## a-Hf0.9La0.1O1.95/GaN heterojunction
r2SCAN results
remark: a learned potential made the glass
density of the dielectric: 8.592 g/cm3
optical dielectric constant of the insulator: 4.111

## a-Si3N4/Al0.25Ga0.75N (0001) heterojunction
r²SCAN with HSE06 band edges results
remark: doubtful; this method missed its lab check
IPE barrier Φ_e: 4.88 eV

## RuSi (100)/ZnCO3 (10-14) interface
r²SCAN+rVV10 results
work of separation W_sep: 0.71 J m⁻²
minimum atom–atom distance between film and substrate: 2.19 Å
interfacial dipole: -0.14 eV

## CuGaS2 (110)/AlP (110)
r²SCAN+rVV10 results
valence band discontinuity ΔE_v (positive if higher in CuGaS2): 0.62 eV